When Sc$_{3}$Zr$_{3}$Ni$_{2}$H [Cm] is calculated with r2SCAN, the ΔH$_{f}$ is -0.3 eV atom⁻¹. When Ac2GaVO6 [I4/m] is calculated with HSE06, the ΔH$_{f}$ is -3.0 eV atom⁻¹. We ran r2SCAN on LiBaSnTaO$_{6}$ [R3] and found that its ΔH$_{f}$ is -2.6 eV atom⁻¹. We ran r²SCAN+U on Cr2WO6 [Pbcn] and found that its ΔH$_{f}$ is -2.3 eV atom⁻¹. When ZnV2O6 [C2/m] is calculated with r2SCAN, the ΔH$_{f}$ is -2.3 eV atom⁻¹. We ran r2SCAN on Ca$_{2}$Al$_{2}$O$_{5}$ [Pmna] and found that its ΔH$_{f}$ is -3.1 eV atom⁻¹. As measured, Ca2Al2O5 (phase not stated) has a formation enthalpy of -707 kcal/mol (298 K). We ran r²SCAN+rVV10 on RuSi$_{2}$ [Cmce] and found that its ΔH$_{f}$ is -0.6 eV atom⁻¹. In the lab, RuSi2 (phase not stated) shows a formation enthalpy of -16 kcal/mol (298 K). We ran r2SCAN on TiTaNbMo2Tc2 [Pnma] and found that its ΔH$_{f}$ is -0.4 eV atom⁻¹. When ordered In$_{0.875}$Al$_{0.125}$As [F$\bar{4}$3m] is calculated with r²SCAN+rVV10, the ΔH$_{f}$ is -0.4 eV atom⁻¹. When La16In14HfRuO48 [P-1] is calculated with r²SCANh, the ΔH$_{f}$ is -2.9 eV atom⁻¹. When CsMgI$_{3}$ [P6$_{3}$/mmc] is calculated with r²SCAN+rVV10, the ΔH$_{f}$ is -1.5 eV atom⁻¹. When TlLuW$_{2}$O$_{8}$ [C2/c] is calculated with r2SCAN, the ΔH$_{f}$ is -2.6 eV atom⁻¹. We ran r²SCAN+rVV10 on GdBi$_{17}$Sb$_{6}$Se$_{36}$ [Pm] and found that its ΔH$_{f}$ is -0.4 eV atom⁻¹. When Sb$_{3}$AsI$_{12}$Br$_{8}$Cl$_{24}$ [P1] is calculated with rev-vdW-DF2, the ΔH$_{f}$ is -0.4 eV atom⁻¹. When Ti$_{2}$TaAu$_{2}$C$_{2}$ [R$\bar{3}$m] is calculated with r2SCAN, the ΔH$_{f}$ is -0.7 eV atom⁻¹. When Rh$_{5}$Bi$_{8}$ [P$\bar{1}$] is calculated with r²SCAN+rVV10, the ΔH$_{f}$ is -0.2 eV atom⁻¹. We ran r²SCAN+U on NaGdMg2Mo6O16 [P3m1] and found that its ΔH$_{f}$ is -2.3 eV atom⁻¹. We ran r²SCANh on RaBa16Bi7In7UO48 [P1] and found that its ΔH$_{f}$ is -2.2 eV atom⁻¹. We ran r2SCAN on Sr$_{2}$PtGeO$_{6}$ [R$\bar{3}$] and found that its ΔH$_{f}$ is -2.0 eV atom⁻¹. We ran PBEsol on CrSi [P4/nmm] and found that its ΔH$_{f}$ is -0.4 eV atom⁻¹. In experiments on CrSi (P213), the formation enthalpy is -15 kcal/mol (298 K). When Sc2Ta3N7 [C2/m] is calculated with r2SCAN, the ΔH$_{f}$ is -1.4 eV atom⁻¹. When Na$_{3}$C$_{6}$(BH$_{4}$) [P$\bar{3}$m1] (no spin) is calculated with r²SCAN+rVV10, the ΔH$_{f}$ is -0.2 eV atom⁻¹. We ran r2SCAN on Nb$_{4}$WC$_{5}$ [I4/m] and found that its ΔH$_{f}$ is -0.5 eV atom⁻¹. When TlBiSi$_{2}$O$_{6}$ [C2/c] is calculated with r2SCAN, the ΔH$_{f}$ is -2.2 eV atom⁻¹.